{"compound": "F6Ir", "space_group": "Pnma, No. 62", "method": "rev-vdW-DF2", "remark": "open d shells are described poorly without a U", "shortest F-F distance [Å]": 2.631, "shortest F-Ir distance [Å]": 1.862}
{"compound": "monoclinic Hf0.5Zr0.5O2, space group P21/c, with Ti substituted on 6.25% of the cation sublattice", "system": "epitaxially strained to the (111) plane of the polar phase at -1% biaxial strain, in its own lowest-energy orientation, single Hf15Zr15Ti2O64 SQS", "method": "r2SCAN+rVV10", "remark": "the monoclinic phase is strongly distorted", "mean Born effective charge of Ti [e]": 5.27, "mean Born effective charge of Hf [e]": 5.24, "mean Born effective charge of Zr [e]": 5.33, "mean Born effective charge of O [e]": -2.64}
{"compound": "CaGa2", "space_group": "P63/mmc, No. 194", "system": "r²SCAN geometry", "method": "r2SCAN + Boltzmann transport with a constant mean free path", "remark": "not checked against measurements", "transverse orbital magnetoresistance Δρ/ρ (averaged over three axes, with field times mean free path at 100 T nm) [%]": 2.0, "transverse orbital magnetoresistance Δρ/ρ (averaged over three axes, with field times mean free path at 1000 T nm) [%]": 100, "longitudinal orbital magnetoresistance Δρ/ρ (averaged over three axes, with field times mean free path at 100 T nm) [%]": 0.25, "longitudinal orbital magnetoresistance Δρ/ρ (averaged over three axes, with field times mean free path at 1000 T nm) [%]": 5.6}
{"compound": "monoclinic O2Zr", "system": "Co_{Zr}, most stable geometry for each charge state", "method": "HSE06", "remark": "the supercell may bias an open shell's anisotropy; not checked against measurements", "change in formation energy at a hydrostatic volume change of -1.5% (charge -2, Fermi level at the valence band top) [meV]": 37, "change in formation energy at a hydrostatic volume change of +1.5% (charge -2, Fermi level at the valence band top) [meV]": -8, "change in formation energy at -2% biaxial strain in the (001) plane (charge -2, Fermi level at the valence band top) [meV]": 194, "change in formation energy at +2% biaxial strain in the (001) plane (charge -2, Fermi level at the valence band top) [meV]": -143, "change in formation energy at -1% strain under uniaxial stress along [100] (charge -2, Fermi level at the valence band top) [meV]": 80, "change in formation energy at +1% strain under uniaxial stress along [100] (charge -2, Fermi level at the valence band top) [meV]": -78}
{"compound": "homogeneous gas reaction of MoO2F2 with CO yielding MoOF2 and CO2 by transfer of an oxygen atom", "method": "ωB97X-D3(BJ)", "Hirshfeld charge on the Mo in the first product [e]": 0.90, "C-O distance (new bond in the second product) [Å]": 1.16, "C-O Mayer bond order (new bond in the second product)": 2.11, "Hirshfeld charge on the C in the second product [e]": 0.35}
{"compound": "the reaction Ru(CH2CHCHCH2)(PhEt)* + O* → Ru(cyclo[C(CHCH3)CHCHCHCHCH])(CH2CHCHCH2)* + OH* on Ru(10-11)", "system": "PhEt: ethylbenzene", "method": "rev-vdW-DF2", "remark": "this method puts whole depositions too far uphill; a bond is so stretched that an adsorbate may be little more than its pieces", "reaction energy (each species adsorbed separately) [eV]": -0.02}
{"compound": "OH-covered monoclinic HfO2(-111) (2.3 terminal OH nm⁻², 2.3 bridging OH nm⁻²)", "system": "band of the bend of OH bonded to Hf and Zn (the higher in wavenumber of 2 such; one mode per cell) at the reacting site after the step O-H* + ZnEt2 → O-ZnEt* + C2H6, computational cell 1.3 nm² in area", "method": "r2SCAN+rVV10", "remark": "such values missed their lab check in r2SCAN+rVV10; the product may have lower forms", "harmonic wavenumber [cm-1]": 862, "harmonic wavenumber with D in place of H [cm-1]": 626}
{"compound": "single gas-phase pair of neutral Sr and Mo atoms", "system": "projectile: Mo, target: Sr at rest, energy: lab frame, scattering: classical, potential: repulsive part, state: lowest found", "method": "scalar-relativistic r2SCAN", "remark": "not checked against measurements", "nuclear stopping cross section (at 210 eV) [eV Å²]": 502, "nuclear stopping cross section (at 629 eV) [eV Å²]": 962, "nuclear stopping cross section (at 2095 eV) [eV Å²]": 1750, "nuclear stopping cross section (at 6285 eV) [eV Å²]": 2720}
{"compound": "α-cristobalite SiO2(101) slab with single (Q3) silanols at a coverage of 4.9 nm⁻²", "system": "Si atom (in C3H7O2Si; bonded to O and 2 C, and to O of the surface) of the adsorbed product of the step O-SiMe2(NMe2)* + HCOOH → O-SiMe2(O2CH)* + HNMe2 (earlier: SiMe2(NMe2)2 binds at O-H and loses NMe2 as HNMe2), adsorption density 0.61 nm⁻²", "method": "PBEsol ΔSCF on r2SCAN+rVV10 geometries", "remark": "its lab check passed, but had no case like this; the product may have lower forms", "core-level Si 2p3/2 binding energy (from the vacuum level of the adsorbate-free surface, calibrated to one measured line) [eV]": 107.78, "core-level Si 2p3/2 binding-energy shift (relative to the substrate's own line) [eV]": -0.62}
{"compound": "bare Cu(111)", "system": "reaction AlH3(NMe3) → AlH2(NMe3)* + H* (AlH3(NMe3) = trihydrido(trimethylamine)aluminium), 0.88 nm² cell, gas at 10 Pa", "method": "transition-state theory on rev-vdW-DF2//r2SCAN+rVV10", "remark": "this method missed its lab check on sticking probabilities; no saddle was found", "log10 of the reaction probability per collision (250 °C)": 0.0}
{"compound": "bare, unpassivated (110) RuAl", "system": "Br atom (bonded to Si; one of 2 alike) of intact adsorbed SiBr4, adsorption density 1.00 nm⁻²", "method": "r2SCAN ΔSCF on r2SCAN+rVV10 geometries", "remark": "its lab check passed, but had no case like this; at best metastable, as a reacted form is lower; a charge-transfer final state, so the main line may lie higher", "core-level Br 3d5/2 binding energy (from the Fermi level, calibrated to one measured line) [eV]": 70.41}
{"compound": "a-InGaZnO4 at a low density of 4.75 g/cm³", "system": "Ga atom (bonded to 4 O at 1.81 to 1.88 Å), pristine, quenched model 3", "method": "r2SCAN", "remark": "such values missed their lab check; a learned potential made the glass; the sign means little, as η is near 1", "quadrupole coupling C_Q of ⁷¹Ga [MHz]": -8.9, "field-gradient asymmetry η": 0.95}